With r2SCAN, we obtain for InCd2LiSe4 in Cm (temperature: 300, carriers: holes, doping: 19) an AMSET hole mobility along the second-best axis at 300 K of 11 cm2/V·s, a fraction of hole scattering due to polar phonons in the pure crystal at 300 K of 96 %, a polar optical phonon scattering rate of holes in the pure crystal at 300 K of 127.5 per ps, an AMSET-calculated mobility at 300 K for a hole concentration of 10¹⁹ cm⁻³ of 22 cm2/V·s, an electrical conductivity σ computed with AMSET for 10¹⁹ cm⁻³ hole doping at 300 K of 35 S/cm and a p-type PF_max (AMSET, best axis, 300 K) of 18.9 μW/(cm K²).
Calculations on BeZnSe2 in I-42d (temperature: 300, carriers: holes, doping: 19) with r2SCAN yield an AMSET hole mobility along the second-best axis at 300 K of 53 cm2/V·s, a fraction of hole scattering due to polar phonons in the pure crystal at 300 K of 95 %, a polar optical phonon scattering rate of holes in the pure crystal at 300 K of 47.9 per ps, an AMSET-calculated mobility at 300 K for a hole concentration of 10¹⁹ cm⁻³ of 49 cm2/V·s, an electrical conductivity σ computed with AMSET for 10¹⁹ cm⁻³ hole doping at 300 K of 78 S/cm and a p-type PF_max (AMSET, best axis, 300 K) of 14.7 μW/(cm K²).
With r2SCAN, we obtain for SnIn2ZnO6 in R3 (temperature: 300, carriers: holes, doping: 19) an AMSET hole mobility along the second-best axis at 300 K of 4 cm2/V·s, a fraction of hole scattering due to polar phonons in the pure crystal at 300 K of 88 %, a polar optical phonon scattering rate of holes in the pure crystal at 300 K of 116.5 per ps, an AMSET-calculated mobility at 300 K for a hole concentration of 10¹⁹ cm⁻³ of 2 cm2/V·s, an electrical conductivity σ computed with AMSET for 10¹⁹ cm⁻³ hole doping at 300 K of 4 S/cm and a p-type PF_max (AMSET, best axis, 300 K) of 6.4 μW/(cm K²).